Simulation summary

rubidium hexafluoroarsenate in R-3 by GGA-PBEsol (remark: doubtful: two programs disagree under PBEsol) -> lowest zone-center optical phonon frequency (negative if imaginary) 34.07 cm⁻¹
K2NiF4-type barium orthostannate, -2.4% biaxial strain in the (001) plane by vdW-DF-C09 -> lowest zone-center optical phonon frequency (negative if imaginary) 102.8 cm⁻¹
zinc-blende ZnS, +1.5% shear strain between [001] and [110] by PET-MAD-S 1.6 (machine-learned potential) -> lowest zone-center optical phonon frequency (negative if imaginary) 275.4 cm⁻¹
niobium(V) oxide in Pbam, +0.5% uniaxial strain along [010] by r²SCAN -> lowest zone-center optical phonon frequency (negative if imaginary) 37.13 cm⁻¹, mean electronic dielectric constant ε_∞ 4.083, polarization-averaged long-wavelength refractive index 2.021; vs experimental value: unstrained Nb2O5 (B, C2/c): refractive index = 2.64 (at 632.8 nm)
nickel disilicide in Fm-3m by MACE-MPA-0 (machine-learned potential) -> lowest zone-center optical phonon frequency (negative if imaginary) 262.5 cm⁻¹
InGaPAs in P-4m2, -2.4% biaxial strain in the (110) plane by PET-OMat-S (machine-learned potential) -> lowest zone-center optical phonon frequency (negative if imaginary) 53.57 cm⁻¹
CdAs2 in I4122 by r²SCAN -> lowest zone-center optical phonon frequency (negative if imaginary) 53.18 cm⁻¹
Ti3Hf2C2N3 in Cm by SevenNet-0 (machine-learned potential) -> lowest zone-center optical phonon frequency (negative if imaginary) 96.12 cm⁻¹
B4N3P in P-43m by optB88-vdW -> lowest zone-center optical phonon frequency (negative if imaginary) 489.5 cm⁻¹
Zn4SnSiO8 in I-4 by rigid-ion Morse (force field) -> lowest zone-center optical phonon frequency (negative if imaginary) 95.32 cm⁻¹
Ga4PAs3 in P-43m by GGA-PBEsol -> lowest zone-center optical phonon frequency (negative if imaginary) 75.40 cm⁻¹
MnFe intermetallic in P4/mmm, +2.4% uniaxial strain along [001], other dimensions held by GGA-PBEsol (remark: doubtful) -> lowest zone-center optical phonon frequency (negative if imaginary) 138.2 cm⁻¹
tungsten molybdenum sulfide WMo3S8 in Imm2 by PET-OMat-S+D3(BJ) (machine-learned potential) -> lowest zone-center optical phonon frequency (negative if imaginary) 26.42 cm⁻¹
Ir5Ge2Si3 in P4/mmm by GGA-PBEsol -> lowest zone-center optical phonon frequency (negative if imaginary) -36.83 cm⁻¹
tungsten molybdenum telluride WMoTe4, sheet, +0.8% biaxial strain in its plane by GGA-PBE -> lowest zone-center optical phonon frequency (negative if imaginary) 70.54 cm⁻¹
rubidium platinum palladium carbide Rb4PtPdC4 in P-3m1, +3% biaxial strain in the (0001) plane by revPBE -> lowest zone-center optical phonon frequency (negative if imaginary) 33.40 cm⁻¹
WSiC2 in P6_3mc by GGA-PBE -> lowest zone-center optical phonon frequency (negative if imaginary) 59.92 cm⁻¹
Pb3La3TlGa2 intermetallic in P3 by PET-OMAD-S (machine-learned potential) -> lowest zone-center optical phonon frequency (negative if imaginary) 14.05 cm⁻¹
hafnium disulfide in P4_2/nmc by GGA-PBE -> lowest zone-center optical phonon frequency (negative if imaginary) -74.82 cm⁻¹
tetragonal germania, +3% biaxial strain in the (001) plane, other dimensions held by GGA-PBE -> lowest zone-center optical phonon frequency (negative if imaginary) 168.3 cm⁻¹
LiSrZrNbO6 in F-43m by GGA-PBEsol -> lowest zone-center optical phonon frequency (negative if imaginary) -207.9 cm⁻¹
neodymium gadolinium vanadium oxide NdGdV2O6 in P4/mmm by MACE-MPA-0 (machine-learned potential) -> lowest zone-center optical phonon frequency (negative if imaginary) -141.7 cm⁻¹
bismuth niobate in Cmmm by vdW-DF-cx -> lowest zone-center optical phonon frequency (negative if imaginary) -163.4 cm⁻¹
Ge7Sn in P3m1 by GGA-PBEsol -> lowest zone-center optical phonon frequency (negative if imaginary) 39.02 cm⁻¹